DFT results

rev-vdW-DF2 predicts that Ge_Si in C54-TiSi₂(131) (Si/Ti termination, site depth 0.5 Å) (axis convention a < b < c) (remark: this method missed its lab check on pure metals; run without spin, though it may be magnetic) has a substitutional energy of Ge at the Si site (μ_Ge and μ_Si from the pure solids) of 0.03 eV and a segregation energy relative to the equivalent site 4.6 Å below the surface (negative if this site is favored) of -0.25 eV.
BEEF-vdW on rescaled rev-vdW-DF2 geometries gives Al in place of one Rh atom 2.2 Å below the stepped Rh(211) surface (remark: the same calculation in rev-vdW-DF2 missed its lab check on pure metals) a substitutional energy of Al at the Rh site (μ_Al and μ_Rh from the pure solids) of -2.15 eV and a segregation energy relative to the equivalent site 4.5 Å below the surface (negative if this site is favored) of -0.44 eV.
RPBE on rescaled rev-vdW-DF2 geometries gives Cl in place of one Pd atom in the top plane of the Pd(111) surface (Cl relaxes off the site) (remark: the same calculation in rev-vdW-DF2 missed its lab check on pure metals) an E_sub (Cl from HCl(g) − ½H₂(g), Pd to Pd(s)) of 0.22 eV and a segregation energy relative to the equivalent site 4.5 Å below the surface (negative if this site is favored) of -2.33 eV.
r²SCAN+rVV10 on rescaled rev-vdW-DF2 geometries predicts that Sn in place of one Rh atom 0.8 Å below the Si-terminated MnP-type RhSi(011) surface (axes b < a < c, Sn relaxes off the site) (remark: the same calculation in rev-vdW-DF2 missed its lab check on pure metals) has an E_f(Sn_Rh) with μ_Sn from solid α-Sn and μ_Rh from solid Rh of 1.52 eV.